DFT results

| Compound | Case | Functional | Remark | ¹⁴N Fermi contact hyperfine constant [MHz] | ¹⁴N anisotropic hyperfine constant b (A∥ = a + 2b) [MHz] |
|---|---|---|---|---|---|
| β-Si$_3$N$_4$ | complex formed by boron at the silicon position and the nitrogen vacancy, charge -1, spin 1/2, on the N site with 3 Si at a mean 1.73 Å, about Cs symmetry, nucleus: N with 3 Si at 1.73 to 1.74 Å, 4.3 Å from the atom with the most spin, mean of 2 alike | r²SCAN on HSE06 geometries | this charge is never the stable one; in a test radical the isotropic part was over 25% off the all-electron value | 4.64 | 0.19 |